Simulation summary

Within PET-OMat-S (machine-learned potential), AlGa<sub>2</sub>Ti (space group I4/mmm, tetragonal) is found to have a ΔE<sub>f</sub> of -0.35 eV per atom. AuAgBr<sub>4</sub> (space group C2/c, monoclinic) was studied in SevenNet-0+D3(BJ) (machine-learned potential), where its ΔE<sub>f</sub> equals -0.43 eV per atom. Within PET-OMat-S (machine-learned potential), Zn<sub>2</sub>MgPbSe<sub>2</sub>Te<sub>2</sub> (space group Cm, monoclinic) is found to have a ΔE<sub>f</sub> of -0.60 eV per atom. Within PET-MAD-S 1.6 (machine-learned potential), Cu<sub>2</sub>MgBaP<sub>2</sub> (space group P-3m1, trigonal) is found to have a ΔE<sub>f</sub> of -0.72 eV per atom. GaInSSe<sub>2</sub> (space group Cc, monoclinic) was studied in r2SCAN, where its ΔE<sub>f</sub> equals -0.70 eV per atom. NaBiTe2 (space group R-3m) was studied in HSE06, where its ΔE<sub>f</sub> equals -0.61 eV per atom. Cu2TlGaS4 (space group I-4) was studied in WC, where its ΔE<sub>f</sub> equals -0.42 eV per atom. AuKO (space group I4/mmm, tetragonal) was studied in LDA (remark: doubtful: it includes the strain energy of another functional's geometry), where its ΔE<sub>f</sub> equals -1.00 eV per atom. Within r²SCAN+rVV10, Nb<sub>3</sub>S<sub>5</sub>Se (space group P3m1, trigonal) (remark: doubtful: it includes the strain energy of another functional's geometry) is found to have a ΔE<sub>f</sub> of -1.23 eV per atom. PdMoHf<sub>2</sub> (space group P4/mmm, tetragonal) was studied in HSE06, where its ΔE<sub>f</sub> equals -0.49 eV per atom. Within PET-OMAD-S (machine-learned potential), ordered Zn<sub>2</sub>AsI<sub>0.5</sub>Br<sub>0.5</sub> (space group I-4, tetragonal) is found to have a ΔE<sub>f</sub> of -0.37 eV per atom. Within PET-OMat-S (machine-learned potential), InCu<sub>5</sub>P (space group P4/mmm, tetragonal) is found to have a ΔE<sub>f</sub> of -0.01 eV per atom. Within PET-MAD-S 1.6 (machine-learned potential), InGa5N3As3 (space group P3m1) is found to have a ΔE<sub>f</sub> of -0.10 eV per atom. AgTaZr (space group P4/nmm, tetragonal) was studied in PBEsol, where its ΔE<sub>f</sub> equals -0.08 eV per atom. CaAgCsTe<sub>2</sub> (space group I-4m2, tetragonal) was studied in PBEsol, where its ΔE<sub>f</sub> equals -1.00 eV per atom. Within rVV10, BaS<sub>2</sub>O<sub>6</sub> (space group R3, rhombohedral) is found to have a ΔE<sub>f</sub> of -1.80 eV per atom. Within r2SCAN, MgCaK<sub>2</sub>F<sub>6</sub> (space group Fm-3m, cubic) is found to have a ΔE<sub>f</sub> of -3.64 eV per atom. ordered Mg<sub>0.25</sub>Cd<sub>0.5</sub>Zn<sub>0.25</sub>Te (space group Cm, monoclinic) was studied in PBEsol+D3, where its ΔE<sub>f</sub> equals -0.44 eV per atom. TaMg<sub>2</sub>N<sub>3</sub> (space group C2/m, monoclinic) was studied in HSE06 (remark: doubtful: it includes the strain energy of another functional's geometry), where its ΔE<sub>f</sub> equals -1.18 eV per atom. Within HSE06, MgCaSrTe<sub>3</sub> (space group C2/c, monoclinic) is found to have a ΔE<sub>f</sub> of -1.55 eV per atom. Within TM, NbZrAs (space group I4/mmm, tetragonal) is found to have a ΔE<sub>f</sub> of -0.97 eV per atom. ordered In<sub>0.5</sub>Sc<sub>0.5</sub>BN<sub>2</sub> (space group I-42m, tetragonal) was studied in MACE-MPA-0 (machine-learned potential), where its ΔE<sub>f</sub> equals -0.43 eV per atom. Within PBEsol, KCuF2 (space group R-3m) is found to have a ΔE<sub>f</sub> of -1.87 eV per atom. Within r2SCAN, ZnAg<sub>2</sub>GeSe<sub>2</sub>S<sub>2</sub> (space group C2, monoclinic) is found to have a ΔE<sub>f</sub> of -0.42 eV per atom.